{"compound": "H-passivated Si(100)-2×1 surface made up of H–Si–Si–H dimers", "system": "band of the umbrella of CH3 bonded to O (2 modes per cell) at the reacting site after the step Si-H* + SiPh(OMe)3 → Si-SiPh(OMe)2* + MeOH, cell area 1.2 nm²", "method": "DFT (PBEsol)", "remark": "not checked against measurements; the product may have lower forms", "out-of-plane IR intensity per cell [km/mol]": 0.6}
{"compound": "amorphous SiO2 with a surface OH density of 4.1 nm⁻²", "system": "band of the rock of CH2 bonded to C and N (mixed with the rock of CH3 bonded to C; one mode per cell) at the reacting site after the step (O)2Hf(NEtMe)2* + H2O → (O)2Hf(NEtMe)(OH)* + HNEtMe (earlier: Hf(NEtMe)4 binds at O-H and loses NEtMe as HNEtMe, then the grafted group loses NEtMe as HNEtMe to another O-H), cell area 1.5 nm²", "method": "rev-vdW-DF2", "remark": "not checked against measurements; one small patch, and a learned potential made the glass; the product may have lower forms", "out-of-plane IR intensity per cell [km/mol]": 0.0}
{"compound": "β-Si3N4(0001) functionalized with NH2 at 6.0/nm² and NH at 6.0/nm²", "system": "band of the rock of CH3 bonded to N (the highest in wavenumber of 3 such; 2 modes per cell) at the reacting site after the step N-H* + HfCp(NMe2)3 → N-Hf(C5H5)(NMe2)2* + HNMe2, cell area 1.5 nm²", "method": "r2SCAN+rVV10", "remark": "not checked against measurements; the product may have lower forms", "out-of-plane IR intensity per cell [km/mol]": 3.2}
{"compound": "hydroxylated monoclinic HfO2(001) slab carrying 7.6 bridging OH groups per square nanometer", "system": "band of the bend of OH bonded to two Hf (mixed with the Hf-O stretch of OH bonded to two Hf; the 3rd highest in wavenumber of 3 such; one mode per cell) at the reacting site after the step O-H* + O-MoO2Cl* → (O)2MoO2* + HCl (earlier: MoO2Cl2 binds at O-H and loses Cl as HCl), cell area 1.1 nm²", "method": "rev-vdW-DF2", "remark": "not checked against measurements; the product may have lower forms; less sure, as it couples to atoms that were held", "out-of-plane IR intensity per cell [km/mol]": 24}